DFT results

A (11-20)-oriented surface of hexagonal ScMoC2 [P6_3/mmc] (7.8 Å thin film) was studied in DFT-LDA (remark: doubtful: it includes the strain energy of another functional's geometry), where its E_surf equals 3.1 J/m2.

Within r2SCAN meta-GGA, a (101)-oriented surface of tetragonal Nb4ZnSi [P4/mcc] (3.9 Å thin film) is found to have an E_surf of 2.2 J/m2.

Within r2SCAN meta-GGA, the (100) surface of BaNiAuP [P4/nmm] (5.8 Å film) is found to have an E_surf of 0.8 J/m2.

Within HISS, a (10-10)-oriented surface of hexagonal Hf6GaP2 [P-62m] (12.3 Å thin film) (remark: doubtful: it includes the strain energy of another functional's geometry) is found to have an E_surf of 2.0 J/m2.

Within r2SCAN meta-GGA, a (100)-oriented surface of tetragonal Ir3RhIn4 [I4/mmm] (6.9 Å thin film) is found to have an E_surf of 1.2 J/m2.

A (11-20)-oriented surface of trigonal AuSnBi [P3m1] (10.5 Å thin film) was studied in r2SCAN meta-GGA (remark: doubtful: it includes the strain energy of another functional's geometry), where its E_surf equals 0.6 J/m2.

The (001) surface of SrCo4Ge6 [I-42m] (4.3 Å film) was studied in HSE06 hybrid DFT (remark: doubtful: it includes the strain energy of another functional's geometry), where its E_surf equals 1.5 J/m2.

A (101)-oriented surface of tetragonal YbPb [P4/mmm] (11.0 Å thin film) was studied in MS-PBEl (remark: doubtful: it includes the strain energy of another functional's geometry), where its E_surf equals 0.6 J/m2.